First-principles data

## Ni2 Pd1 Zn3, (110)-oriented film, ~8 Å thick, outermost Ni replaced by Pt
LDA results
work function: 4.85 eV

## C1 Ge2 (I4_1/amd), (110) face, 11.0 Å thick layer
r2SCAN+rVV10 results
work function: 5.22 eV